Simulation summary

Formula, Case, Functional, Remark, Harmonic wavenumber [cm-1]
Q³ α-cristobalite SiO2(101) surface (4.9 SiOH nm⁻²), "band of the O-H stretch of OH bonded to Hf and Si (one mode per cell) at the reacting site before the step O-HfCl2(OH)* + H2O → O-HfCl(OH)2* + HCl (earlier: HfCl4 binds at O-H and loses Cl as HCl, then H2O replaces the grafted group's Cl with OH, releasing HCl), 1.6 nm² supercell", GGA-PBEsol, such values missed their lab check in r2SCAN+rVV10, 3578